Computed values

monoclinic InScN₂ (No. 8), (010) facet, 5.3 Å thick layer by DFT (PBEsol) → ionization energy 4.5 eV
chalcopyrite CuGaSe2 (I-42d), (110) surface, 4.0 Å film by DFT (PBE) → electron affinity 3.8 eV; vs lab value: CuGaSe2 (I-42d): electron affinity 4 eV
orthorhombic TiPtSi₂ (No. 31), (100) facet, 4.0 Å thick layer by DFT (PBEsol) → surface energy 1.4 J/m²
tetragonal ZrGa₃ (No. 139), (100) facet, 3.9 Å thick layer by DFT (PBEsol) → surface energy 1.7 J/m²
orthorhombic GaAs (No. 36), neutral H in an interstitial position, +1% biaxial (10-10) strain, 32-atom supercell, As-rich conditions by PET-OMat-S (machine-learned potential) → formation energy 1.2 eV
trigonal HfZrCN (No. 156) by PET-MAD-S 1.6 (machine-learned potential) → bulk modulus 222 GPa
rocksalt RbF (No. 225), (001) facet, 11.5 Å thick layer by HSE06@PBE → electron affinity 0.7 eV
tetragonal AuTlSe₂ (No. 119), (100) facet, 9.2 Å thick layer by DFT (PBEsol) → surface energy 0.1 J/m²
face-centered cubic In, (111) facet, 10.7 Å thick layer by r2SCAN+D4 → work function 3.8 eV; vs lab value: In (tetragonal, In type, I4/mmm): work function 4.08 eV
tetragonal NbAs (No. 109), (110) facet, 7.3 Å thick layer by DFT (PBE) → work function 4.0 eV
monoclinic Ta₃NbS₈ (No. 12) by PBE+D3(BJ) → density of states within about 0.4 eV of the Fermi level 0.446 states/eV per atom
ZrSiC2 (P3m1), neutral Zr vacancy (site 1 of 3), 36-atom cell by DFT (PBEsol) (remark: doubtful: the moment doesn't fit the electron count, so bands are partly filled on this k-mesh) → calculated gap between filled and empty levels 0.000 eV
SrSi2 (P4132), (001) surface, 9.7 Å film by revTPSS → work function 3.5 eV
W2MoSi6 (C222), (001) surface, 13.2 Å film by r2SCAN+rVV10 → surface energy 2.4 J/m²
hexagonal NbSiC₂ (No. 186), (10-10) facet, 13.7 Å thick layer by DFT-LDA → density of states within about 0.2 eV of the Fermi level 0.399 states/eV per atom
rhombohedral NiFe (No. 166), (10-10) facet, 5.0 Å thick layer by DFT (PBEsol) → work function 4.7 eV